DFT results

Formula & Space group & Case & Method & Remark & Work function [eV] \\
\hline
TiVAl2(100) surface & #139 & 5.8-Å-thick slab & r²SCAN+D3(BJ)-ATM & doubtful: the cells may be in different spin or electronic states, so their differences needn't come from the stated change & 4.21 \\